Simulation summary

[HSE06 ΔSCF on r²SCAN geometries] α-Ge, arsenic–aluminum defect pair (AsGe–AlGe), at the measured lattice, charge 0, atom: As with 1 Al at 2.48 Å and 3 Ge at 2.48 Å, part of the defect (remark: such values missed their lab check; one k-point can split like atoms by about 0.3 eV): As 3d XPS chemical shift vs. As on the Ge site (q = +1) = -0.49 eV
[r²SCAN ΔSCF on HSE06 geometries] Al2O3 on the As-terminated In0.5Ga0.5As(001) surface, As atom (bonded to 1 As at 2.55 Å, 1 Ga at 2.59 Å and 1 In at 2.76 Å; 0.0 Å from the defect's centre; 0.9 Å into the In0.5Ga0.5As from the interface) at an As dangling bond (backed by one Al, one Ga and one In) (charge +1; 0.9 Å into the In0.5Ga0.5As from the interface) in a stack (remark: atoms' shifts narrowly missed their lab check; one small model of the interface; the alloy is an ordered stand-in; atoms move off their sites; the defect has rebonded away from its first site): As 3d core-level shift relative to the same atom in the defect-free structure = -0.02 eV
[PBEsol ΔSCF on r²SCAN geometries] zinc-blende GaAs (F-43m), N on As's site next to a vacancy of Ga, charge -3, atom: As with 3 Ga at 2.41 to 2.42 Å, 2.2 Å from the defect (remark: such values missed their lab check; one k-point can split like atoms by about 0.3 eV): As 3d BE shift vs. pristine crystal = -1.23 eV
[PBEsol ΔSCF on r²SCAN geometries] rutile GeO2 (P42/mnm, tetragonal), fluorine–arsenic defect pair (FO–AsGe), charge 0, atom: As with 5 O at 1.85 to 2.12 Å and 1 F at 2.31 Å, part of the defect (remark: such values missed their lab check): As 3d XPS chemical shift vs. As on the Ge site (q = +1) = -2.05 eV
[r²SCAN ΔSCF] CuAu-I ordered In0.5Ga0.5As (P-4m2, tetragonal), copper incorporated on the gallium sublattice (CuGa), In and Ga in alternate (001) planes (the real alloy is mostly random), charge -2, atom: As with 1 Cu at 2.39 Å, 1 Ga at 2.44 Å and 2 In at 2.59 Å, 2.4 Å from the defect (remark: such values missed their lab check; one k-point can split like atoms by about 0.3 eV): As 3d BE shift vs. pristine crystal = -0.81 eV, initial-state component of the arsenic 3d XPS chemical shift, referenced to the defect-free host = -0.80 eV, screening contribution to the As 3d binding-energy shift with respect to the pristine crystal = -0.01 eV
[r²SCAN ΔSCF] cubic BAs, hydrogen–vacancy defect pair (H(i)–V(B)), charge -2, atom: As with 1 H at 1.52 Å and 3 B at 2.05 Å, 1.5 Å from the defect (remark: such values missed their lab check): As 3d BE shift vs. pristine crystal = -0.86 eV, initial-state component of the arsenic 3d XPS chemical shift, referenced to the defect-free host = -0.87 eV, screening contribution to the As 3d binding-energy shift with respect to the pristine crystal = 0.01 eV
[HSE06 ΔSCF on r²SCAN geometries] quartz (SiO2) (P3221, trigonal), hafnium–arsenic defect pair (HfSi–AsSi), charge +1, atom: As with 4 O at 1.67 to 1.68 Å, part of the defect (remark: such values missed their lab check): As 3d XPS chemical shift vs. As on the Si site (q = +1) = -0.34 eV
[HSE06 ΔSCF on r²SCAN geometries] diamond cubic Si (Fd-3m, cubic), arsenic–arsenic defect pair (AsSi–AsSi), charge 0, atom: As with 3 Si at 2.35 Å, part of the defect (remark: such values missed their lab check; one k-point can split like atoms by about 0.3 eV): As 3d XPS chemical shift vs. As on the Si site (q = +1) = -1.50 eV